Within HSE06 ΔSCF, a C atom (bonded to 1 N at 1.54 Å and 3 Si at 1.90 to 1.94 Å; bonded to the added N; 3.7 Å into the 4H-SiC from the interface at the Si face (0001) of 4H-SiC) at a C vacancy with 3 N in place of 3 Si beside it (charge -3; 3.8 Å into the 4H-SiC from the interface at the Si face (0001) of 4H-SiC) in a stack of SiO2 on the polar planes of SiC (4H polytype) (remark: atoms' shifts narrowly missed their lab check; one small model of the interface; includes a wider rearrangement of the stack; atoms move off their sites) is found to have a core-level C 1s binding-energy shift (relative to the same atom without the defect) of 0.37 eV. Within harmonic transition-state theory on r²SCAN+rVV10//rev-vdW-DF2, C–H bond scission of adsorbed CH to C* and H* on W(110) (remark: the same calculation in rev-vdW-DF2 missed its lab check on barriers) is found to have a log10 of the forward rate constant in s⁻¹ (200 °C) of 0.7, a log10 of the forward rate constant in s⁻¹ (300 °C) of 2.9, a log10 of the forward rate constant in s⁻¹ (400 °C) of 4.4 and a log10 of the backward rate constant in s⁻¹ (300 °C, per site at unit coverages) of 2.6. Within PBEsol on rescaled r²SCAN geometries, a freestanding (0001) thin film (t = 0.99 nm) of WC (space group P-6m2) (thickness 7 atomic layers, two W-terminated surfaces, T = 300 K, I ∥ [11-20]) (remark: not checked against measurements) is found to have a ballistic conductance per width (Fermi level shifted by -0.2 eV) of 7.27 G₀/nm, a ballistic conductance per width (Fermi level shifted by -0.1 eV) of 7.04 G₀/nm, a ballistic conductance per width (Fermi level shifted by +0.1 eV) of 6.15 G₀/nm and a ballistic conductance per width (Fermi level shifted by +0.2 eV) of 5.86 G₀/nm. Within transition-state theory on r²SCAN+rVV10, the reaction CH3O3S* + H2 → MeSO3H + H* at a full inhibitor layer of methanesulfonic acid (bound by MeSO3H → CH3SO3* + ½ H2; 5.4 per nm²) on bare copper(111) (1.48 nm² supercell, gas pressure 10 Pa) (remark: this method missed its lab check on layers' densities and losses; the loss may only thin the layer) is found to have a log10 of the net rate per site in s⁻¹, ignoring competing reactions (150 °C) of -5.0, a log10 of the net rate per site in s⁻¹, ignoring competing reactions (250 °C) of -3.6, a log10 of the net rate per site in s⁻¹, ignoring competing reactions (350 °C) of -2.7 and a log10 of the net rate per site in s⁻¹, ignoring competing reactions (450 °C) of -2.0. Within G₀W₀@r²SCAN + r²SCAN relaxation energies, interstitial Ni in wurtzite BeO (space group P63mc) (remark: a lower state may be missing; less sure for a partly filled d or f shell; a charge may not be stable; the host's gap may be too narrow; a doubtful quasiparticle; not converged with the cell's size; not checked against measurements) is found to have a transition level above valence band (0/-1) of 9.32 eV. an isolated system of one neutral chlorine atom and one neutral iron atom (positive sign corresponds to δ+ on Fe, lowest electronic state obtained) was studied in scalar-relativistic r²SCAN, where its dipole moment (0.2 Å apart) equals -0.18 D, its dipole moment (0.25 Å apart) equals -4.63 D, its dipole moment (0.3 Å apart) equals -5.20 D, its dipole moment (0.35 Å apart) equals -3.30 D, its dipole moment (0.4 Å apart) equals -0.04 D and its dipole moment (0.45 Å apart) equals 0.45 D. The N_{i} defect in B4C (space group Cm) was studied in G₀W₀@r²SCAN + r²SCAN relaxation energies (remark: a lower state may be missing; the host's gap may be too narrow; not converged with the cell's size; not checked against measurements), where its transition level above valence band (0/-1) equals 1.32 eV. the CH3C(CH2)CH3 adsorbate on the N/Ti-terminated TiN(100) facet was studied in optB88-vdW//rev-vdW-DF2 (remark: the same calculation in rev-vdW-DF2 missed its lab check on binding energies), where its harmonic free energy of adsorption at 10 Pa (200 °C) equals 0.46 eV, its harmonic free energy of adsorption at 10 Pa (300 °C) equals 0.70 eV and its harmonic free energy of adsorption at 10 Pa (400 °C) equals 0.93 eV. Within r²SCAN-D4//ωB97X-D3(BJ), the gas-phase dissociative electron attachment e⁻ + Sb(SH)2 → Sb(SH)⁻ + SH (remark: not checked against measurements) is found to have a thermochemical threshold energy at 0 K of 1.06 eV. gaseous Ga(vinyl) (name: vinylgallium) was studied in ωB97X-D3(BJ), where its Ga-C distance (center to ligand) equals 2.020 Å. Within r2SCAN, the Si_{i} defect in 4H-SiC (overall spin moment 1 μB when the defect charge is -1, 0 μB when it is -2) (remark: one charge is never the lowest (negative U); the carrier changes its orbital on the way; such barriers missed their lab check, and real ones can be far lower) is found to have a classical capture barrier from the configuration-coordinate curves (electron capture at charge -1) of 0.06 eV, a Marcus capture barrier (electron capture at charge -1) of 0.06 eV and a Marcus capture barrier (hole capture at charge -2) of 2.33 eV. Within r²SCAN with half a core hole, an O atom (of a hydroxyl; neighbours Zn at 1.97 Å (which has 4 O), In at 2.13 Å (6 O); H at 0.986 Å; 0.99 Å from the defect) at interstitial H (charge +1; as a hydroxyl; nearest metals Zn at 2.6 Å, In at 2.6 Å, In at 2.8 Å, Zn at 2.8 Å and Ga at 3.0 Å) in amorphous In-Ga-Zn oxide (In:Ga:Zn = 1:1:2) (1 eV broadening, energy scale calibrated to ZnO's measured peak) (remark: not checked against measurements; a learned potential made the glass) is found to have a peak cross-section of the O K-edge absorption (1st of 3 peaks) of 0.83 Mb, a peak cross-section of the O K-edge absorption (2nd of 3 peaks) of 1.43 Mb and a peak cross-section of the O K-edge absorption (3rd of 3 peaks) of 0.47 Mb. The reaction Hf(MeCp)2Me(OMe) → Hf(MeCp)2(OMe)* + Me* (Hf(MeCp)2Me(OMe) = methoxo(methyl)bis(methylcyclopentadienyl)hafnium) on bare molybdenum(110) (1.12 nm² surface unit cell) was studied in RPBE//r²SCAN+rVV10 (remark: r2SCAN+rVV10 missed its lab check on barriers), where its transition-state energy (relative to the separated reactants) equals 1.42 eV. C on N's site next to C on Si's site in β-Si3N4 (space group P63/m) (charge 0, spin 1/2, on the N site with 3 Si at a mean 1.73 Å, about Cs symmetry, nucleus: C with 1 C at 1.55 Å and 2 Si at 1.86 Å, part of the defect and with the most spin) was studied in PBEsol on HSE06 geometries, where its isotropic ¹³C hyperfine coupling a equals 63.9 MHz, its axial ¹³C hyperfine coupling b (A∥ = a + 2b) equals 63.7 MHz and its net spin on the atom (in its Voronoi cell) equals 0.677 electrons. Within r2SCAN, an In atom (with a share of the trapped electrons; neighbours O at 2.05, 2.27, 2.29 and 2.58 Å; nearest metal Zn at 2.59 Å; 4.78 Å from the defect) at an O vacancy holding one H (charge -1; as H on metal; the missing O was bonded to 2 In and 2 Zn; nearest metals Zn at 1.9 Å, In at 1.9 Å, Zn at 2.3 Å, In at 2.6 Å and Zn at 3.7 Å) in amorphous In-Ga-Zn oxide (In:Ga:Zn = 2:1:3) (remark: not checked against measurements; a learned potential made the glass; it may ionize in a larger cell; metals trap two of the electrons, and in HSE06 such forms are almost never as stable as charge +1; without the cell's charged background, about 0.2 eV higher per unit of positive charge; with the core hole its sign may differ) is found to have an initial-state In 1s binding-energy shift (relative to its element's mean in the defect-free film) of 0.16 eV and an initial-state In 1s binding-energy shift (relative to the same atom without the defect) of 0.26 eV. Within rev-vdW-DF2, the elementary step AlHI* + * → AlH* + I* on Al3Ta(110) with Al termination is found to have a Al-I distance in the transition state (breaking bond) of 3.62 Å, a magnitude of the transition state's imaginary frequency (rigid slab) of 26 cm-1, a net Bader charge on the adsorbate in the transition state of -0.98 e and a zero-point correction to the forward barrier of -0.04 eV. Within r2SCAN, C on Si's site next to interstitial H in alpha-quartz SiO2 (space group P3221) (charge -1, atom: O with 1 Si at 1.55 Å, 1.7 Å from the defect) is found to have a Bader charge of O (ground state) of -1.54 e and a change in the Bader charge of O (from the perfect crystal) of 0.08 e. Within r²SCAN-D4//ωB97X-D3(BJ), the electron-induced heterolysis Mn(OH)(CO)3 → Mn(CO)3⁺ + OH⁻ in the gas phase (remark: not checked against measurements) is found to have a thermochemical threshold energy at 0 K of 10.09 eV. B-doped Si3Ge (P-4m2, 1.56% of Ge sites substituted, 1.9×10²⁰ cm⁻³) (ordered alloy supercell, periodic charge-neutral doping, pristine r2SCAN lattice constants) was studied in r2SCAN (remark: the same calculation in HSE06 missed its lab check), where its change from spin-orbit coupling in the optical effective mass (undoped host with as many holes in rigid bands) equals 13 %. The etch step *TiCl + *Cl → TiCl2(g) (the Ti is an adatom, and takes Cl from the terrace) on Ti(0001) bearing 5.1 terrace Cl per nm² (surface unit cell of 1.19 nm²) was studied in r²SCAN+rVV10 (remark: not checked against measurements; r2SCAN+rVV10's magnetism here may be an artefact), where its reaction energy (to the adsorbed products, before desorption) equals -0.11 eV and its reaction energy (to the adsorbed product in its lowest form found) equals -0.24 eV. P on As's site in zinc-blende AlAs (space group F-43m) (neutral, 1e20 defects/cm³) was studied in HSE06 (partly with r²SCAN force constants) + T-matrix and Boltzmann transport (remark: the same calculation in r2SCAN missed its lab check), where its lattice thermal conductivity at 300 K (with only the defect's mass change) equals 66.3 W/(m K) and its lattice thermal conductivity at 300 K (with only the defect's force-constant change) equals 94.6 W/(m K). Randomly placed O atoms on N sites in Mo2N (space group I41/amd) (3.1 per 100 lattice sites, or 9% of the N sites, atoms at rest, averaged over directions) was studied in PBEsol + Kubo-Greenwood (remark: not checked against measurements; the extrapolation to zero broadening is over 20% unsure; may be somewhat high, as the method gives the perfect crystal a resistivity too; the perfect host distorts too; even the perfect host changes shape in PBEsol, so it may not keep this structure), where its residual resistivity equals 21.6 μΩ cm and its residual resistivity per defect concentration equals 6.9 μΩ cm per % of sites. The reaction O-[C3H9Si]* + Ru(EtCp)2 → O-Ru(EtCp)* + [C3H9Si]EtCp (Ru(EtCp)2 = bis(ethylcyclopentadienyl)ruthenium) at a full inhibitor layer of (dimethylamino)trimethylsilane (bound by SiMe3(NMe2) + H* → SiC3H9* + C2H7N; 3.0 per nm²), less one molecule per cell, on hydroxylated monoclinic ZrO2(-111), with 4.5 bridging OH per nm² (1.33 nm² cell, gas at 10 Pa) was studied in transition-state theory on r²SCAN+rVV10 (remark: not checked against measurements; from a constrained structure, not a true saddle; the final products' energy is unknown; with estimated vibrations), where its log10 of the net rate per site in s⁻¹, ignoring competing reactions (150 °C) equals -52.3, its log10 of the net rate per site in s⁻¹, ignoring competing reactions (250 °C) equals -42.7 and its log10 of the net rate per site in s⁻¹, ignoring competing reactions (350 °C) equals -36.1. CH2C(CH2)NCHC adsorbed on Ni-terminated δ-Ni2Si(100) (axes b < a < c) was studied in optB88-vdW//rev-vdW-DF2 (remark: the same calculation in rev-vdW-DF2 missed its lab check; the surface itself rearranges), where its formation energy (against CH4(g), NH3(g) and H2(g)) equals 6.14 eV.